compound	case	functional	remark	result
ligand-exchange pathway from SiCl$_{4}$ + Si$_{2}$H$_{6}$ to SiHCl$_{3}$ + SiH$_{3}$SiH$_{2}$Cl in the gas phase	-	CCSD(T)//ωB97X-D3(BJ)	not checked against measurements	activation enthalpy at 298 K (from separated reactants, singlet path) 188.7 kJ/mol
gas-phase reaction Ru(CH2CHCH2)2(cod) → Ru(cyclo[CH2CH2CHCHCH2CHCHCH])(CH2CHCH2) + CH3CHCH2	cod: 1,5-cyclooctadiene	ωB97M-V//PBE0-D3(BJ)	this method missed its lab check on main-group barriers	activation enthalpy at 298 K (one step) 256.2 kJ/mol